First-principles data

Compound  Case  Method  Remark  Result
α-In2Se3-like monolayer Al2O3  relaxed starting from the polar arrangement, bottom metal 4-fold, top metal 6-fold coordinated  HSE06 on r2SCAN+rVV10 geometries  not checked against measurements; another form is lower than the polar one; the conduction edge is a shallow state that may depend on the vacuum's width  calculated bandgap energy 4.1 eV
reaction Sc(MeCp)3(g) + SiH3N(CH3)2(g) → ScSi(s) + 3 cyclo[C(CH2)CHCHCHCH](g) + CH3NCH2(g) + 7/2 H2(g)  -  ωB97M-V with measured sublimation enthalpies and rev-vdW-DF2's formation energy of the solid  this method missed its lab check  ΔH(298 K) of reaction 6.78 eV